DFT results

WCoP (Pnma), r2SCAN structure, axes b < a < c; r2SCAN + SOC; ballistic conductance per area (across the (111) plane) 0.348 ×10¹⁵ S/m²
anti-Th3P4-type La₄Sb₃, crystal structure from r2SCAN; r2SCAN (remark: without dispersion, so weakly bound layers or chains may lie too far apart); ballistic conductance per area (across the (001) plane) 0.298 ×10¹⁵ S/m²; ballistic conductance per area (across the (110) plane) 0.286 ×10¹⁵ S/m²; ballistic conductance per area (across the (111) plane) 0.290 ×10¹⁵ S/m²
Nb₃B₃C (Cmcm), r2SCAN-relaxed structure, c < a < b; PBEsol; ballistic conductance per area (across the (001) plane) 0.517 ×10¹⁵ S/m²; ballistic conductance per area (across the (100) plane) 0.543 ×10¹⁵ S/m²; ballistic conductance per area (across the (010) plane) 0.223 ×10¹⁵ S/m²; ballistic conductance per area (across the (110) plane) 0.541 ×10¹⁵ S/m²; ballistic conductance per area (across the (101) plane) 0.514 ×10¹⁵ S/m²; ballistic conductance per area (across the (011) plane) 0.515 ×10¹⁵ S/m²
TaRhTe₄ (Pmn2₁), r2SCAN-optimized geometry with lattice parameters a < b < c; r2SCAN (remark: without dispersion, so weakly bound layers or chains may lie too far apart; its Fermi surface is small, so slight doping could change this greatly); ballistic conductance per area (across the (111) plane) 0.0584 ×10¹⁵ S/m²
MoCo₂B₄ (Immm), r2SCAN-optimized geometry with lattice parameters a < b < c; r2SCAN + SOC; ballistic conductance per area (across the (001) plane) 0.390 ×10¹⁵ S/m²; ballistic conductance per area (across the (100) plane) 0.512 ×10¹⁵ S/m²; ballistic conductance per area (across the (010) plane) 0.597 ×10¹⁵ S/m²; ballistic conductance per area (across the (110) plane) 0.575 ×10¹⁵ S/m²; ballistic conductance per area (across the (101) plane) 0.508 ×10¹⁵ S/m²; ballistic conductance per area (across the (011) plane) 0.586 ×10¹⁵ S/m²
LaRhGe₂ (Cmcm), r2SCAN-relaxed structure, c < a < b; r2SCAN; ballistic conductance per area (across the (001) plane) 0.640 ×10¹⁵ S/m²; ballistic conductance per area (across the (100) plane) 0.561 ×10¹⁵ S/m²; ballistic conductance per area (across the (010) plane) 0.260 ×10¹⁵ S/m²; ballistic conductance per area (across the (110) plane) 0.549 ×10¹⁵ S/m²; ballistic conductance per area (across the (101) plane) 0.596 ×10¹⁵ S/m²; ballistic conductance per area (across the (011) plane) 0.626 ×10¹⁵ S/m²
PtHg₄ (Im3̄m), crystal structure from r2SCAN; PBEsol; ballistic conductance per area (across the (001) plane) 0.223 ×10¹⁵ S/m²; ballistic conductance per area (across the (110) plane) 0.226 ×10¹⁵ S/m²; ballistic conductance per area (across the (111) plane) 0.236 ×10¹⁵ S/m²
RbAgF3 (I4/mcm), r2SCAN structure; HSE06; ballistic conductance per area (across the (001) plane) 0.265 ×10¹⁵ S/m²; ballistic conductance per area (across the (100) plane) 0.158 ×10¹⁵ S/m²; ballistic conductance per area (across the (110) plane) 0.150 ×10¹⁵ S/m²; ballistic conductance per area (across the (101) plane) 0.219 ×10¹⁵ S/m²; ballistic conductance per area (across the (111) plane) 0.196 ×10¹⁵ S/m²
MgCu2-type SrAl₂, crystal structure from r2SCAN; LAK; ballistic conductance per area (across the (001) plane) 0.583 ×10¹⁵ S/m²; ballistic conductance per area (across the (110) plane) 0.559 ×10¹⁵ S/m²; ballistic conductance per area (across the (111) plane) 0.542 ×10¹⁵ S/m²
LaPd (Cmcm), geometry optimized at the r²SCAN level, axis convention a < c < b; r2SCAN + SOC; ballistic conductance per area (across the (111) plane) 0.653 ×10¹⁵ S/m²
Mg3Hg (R32), r2SCAN structure; r2SCAN + SOC; ballistic conductance per area (across the (0001) plane) 0.384 ×10¹⁵ S/m²; ballistic conductance per area (across the (10-10) plane) 0.392 ×10¹⁵ S/m²; ballistic conductance per area (across the (11-20) plane) 0.389 ×10¹⁵ S/m²; ballistic conductance per area (across the (10-11) plane) 0.391 ×10¹⁵ S/m²
NbSn2 (Fddd), r2SCAN structure, axes a < b < c; PBEsol; ballistic conductance per area (across the (001) plane) 0.310 ×10¹⁵ S/m²; ballistic conductance per area (across the (100) plane) 0.344 ×10¹⁵ S/m²; ballistic conductance per area (across the (010) plane) 0.395 ×10¹⁵ S/m²; ballistic conductance per area (across the (110) plane) 0.367 ×10¹⁵ S/m²; ballistic conductance per area (across the (101) plane) 0.342 ×10¹⁵ S/m²; ballistic conductance per area (across the (011) plane) 0.391 ×10¹⁵ S/m²
RhSi (Pnma), r2SCAN structure, axes b < a < c; PBEsol; ballistic conductance per area (across the (111) plane) 0.325 ×10¹⁵ S/m²
Hf3Te2 (I4/mmm), r2SCAN structure; HSE06 (remark: without dispersion, so weakly bound layers or chains may lie too far apart); ballistic conductance per area (across the (001) plane) 0.0656 ×10¹⁵ S/m²; ballistic conductance per area (across the (100) plane) 0.333 ×10¹⁵ S/m²; ballistic conductance per area (across the (110) plane) 0.322 ×10¹⁵ S/m²; ballistic conductance per area (across the (101) plane) 0.327 ×10¹⁵ S/m²; ballistic conductance per area (across the (111) plane) 0.320 ×10¹⁵ S/m²
MnP-type nickel monosilicide (Pnma); r2SCAN (remark: not checked against measurements); ballistic conductance per area (across the (001) plane) 0.509 ×10¹⁵ S/m²; ballistic conductance per area (across the (100) plane) 0.641 ×10¹⁵ S/m²; ballistic conductance per area (across the (010) plane) 0.564 ×10¹⁵ S/m²; ballistic conductance per area (across the (110) plane) 0.605 ×10¹⁵ S/m²; ballistic conductance per area (across the (101) plane) 0.624 ×10¹⁵ S/m²; ballistic conductance per area (across the (011) plane) 0.563 ×10¹⁵ S/m²
CaHgSn (P6₃mc), crystal structure from r2SCAN; r2SCAN; ballistic conductance per area (across the (0001) plane) 0.0510 ×10¹⁵ S/m²; ballistic conductance per area (across the (10-10) plane) 0.0843 ×10¹⁵ S/m²; ballistic conductance per area (across the (11-20) plane) 0.0851 ×10¹⁵ S/m²; ballistic conductance per area (across the (10-11) plane) 0.0789 ×10¹⁵ S/m²
β-lithium aluminide (Fd3̄m); r2SCAN + SOC (remark: not checked against measurements); ballistic conductance per area (across the (001) plane) 0.177 ×10¹⁵ S/m²; ballistic conductance per area (across the (110) plane) 0.179 ×10¹⁵ S/m²; ballistic conductance per area (across the (111) plane) 0.175 ×10¹⁵ S/m²; ballistic conductance per area (mean over all planes) 0.178 ×10¹⁵ S/m²
hexagonal close-packed rhenium, crystal structure from r2SCAN; r2SCAN + SOC (remark: the lattice has imaginary phonons at 295 K in one or more functionals); ballistic conductance per area (across the (0001) plane) 1.03 ×10¹⁵ S/m²; ballistic conductance per area (across the (10-10) plane) 0.918 ×10¹⁵ S/m²; ballistic conductance per area (across the (11-20) plane) 0.917 ×10¹⁵ S/m²; ballistic conductance per area (across the (10-11) plane) 0.938 ×10¹⁵ S/m²
MgAg2In (Fm-3m); r2SCAN + SOC (remark: not checked against measurements; the lattice has imaginary phonons at 295 K in one or more functionals); ballistic conductance per area (across the (001) plane) 0.615 ×10¹⁵ S/m²; ballistic conductance per area (across the (110) plane) 0.607 ×10¹⁵ S/m²; ballistic conductance per area (across the (111) plane) 0.632 ×10¹⁵ S/m²; ballistic conductance per area (mean over all planes) 0.617 ×10¹⁵ S/m²
TiAs2 (Pnnm), r2SCAN structure, axes c < a < b; PBEsol; ballistic conductance per area (across the (111) plane) 0.132 ×10¹⁵ S/m²
CsCl-type LuPd (Pm3̄m), crystal structure from r2SCAN; r2SCAN; ballistic conductance per area (across the (001) plane) 0.796 ×10¹⁵ S/m²; ballistic conductance per area (across the (110) plane) 0.898 ×10¹⁵ S/m²; ballistic conductance per area (across the (111) plane) 0.940 ×10¹⁵ S/m²
CuAl2-type dimolybdenum boride, crystal structure from r2SCAN; LAK (remark: the lattice has imaginary phonons at 295 K in one or more functionals); ballistic conductance per area (across the (001) plane) 0.994 ×10¹⁵ S/m²; ballistic conductance per area (across the (100) plane) 0.847 ×10¹⁵ S/m²; ballistic conductance per area (across the (110) plane) 0.892 ×10¹⁵ S/m²; ballistic conductance per area (across the (101) plane) 0.948 ×10¹⁵ S/m²; ballistic conductance per area (across the (111) plane) 0.945 ×10¹⁵ S/m²
Lu₇Te (Cmcm), r2SCAN-optimized geometry with lattice parameters a < b < c; r2SCAN (remark: a lower, magnetic state may exist); ballistic conductance per area (across the (001) plane) 0.164 ×10¹⁵ S/m²; ballistic conductance per area (across the (100) plane) 0.434 ×10¹⁵ S/m²; ballistic conductance per area (across the (010) plane) 0.159 ×10¹⁵ S/m²; ballistic conductance per area (across the (110) plane) 0.421 ×10¹⁵ S/m²; ballistic conductance per area (across the (101) plane) 0.428 ×10¹⁵ S/m²; ballistic conductance per area (across the (011) plane) 0.162 ×10¹⁵ S/m²
Ni₅Al₃ (Cmmm), r2SCAN-relaxed structure, c < a < b; PBEsol; ballistic conductance per area (across the (111) plane) 0.628 ×10¹⁵ S/m²